Calculated properties

We ran DFT (PBEsol) on InAlSb$_2$ in P3m1 (under biaxial strain of +1% in the (0001) plane, other dimensions fixed) and found that its mean distance to the nearest neighbour is 2.726 Å, its shortest distance from Sb to its first shell of neighbours is 2.686 Å and its longest distance from Sb to its first shell of neighbours is 2.836 Å.

When Ga$_2$S$_2$Se in P-3m1 (pressure: 1.5 GPa) is calculated with PBE+D3(BJ) (remark: doubtful), the mean distance to the nearest neighbour is 2.323 Å and the shortest distance from Ga to its first shell of neighbours is 2.305 Å.